First-principles data

gaseous HfF(NMe2)2, name: bis(dimethylamido)fluorohafnium by ωB97M-V//ωB97X-D3(BJ) → contribution of hafnium 6s atomic orbitals to the molecular orbital holding the excess electron in the relaxed anion 45 %, contribution of hafnium 5d atomic orbitals to the molecular orbital holding the excess electron in the relaxed anion 44 %, fraction of the excess-electron orbital not spanned by the occupied free-atom shells at the anion equilibrium geometry 6 %, r.m.s. radius of the attached electron's orbital in the geometry-optimised anion 2.4 angstrom
gaseous HfF2(OH), name: difluoro(hydroxo)hafnium by ωB97M-V//ωB97X-D3(BJ) → contribution of hafnium 6s atomic orbitals to the molecular orbital holding the excess electron in the relaxed anion 55 %, contribution of hafnium 5d atomic orbitals to the molecular orbital holding the excess electron in the relaxed anion 36 %, fraction of the excess-electron orbital not spanned by the occupied free-atom shells at the anion equilibrium geometry 6 %, r.m.s. radius of the attached electron's orbital in the geometry-optimised anion 2.2 angstrom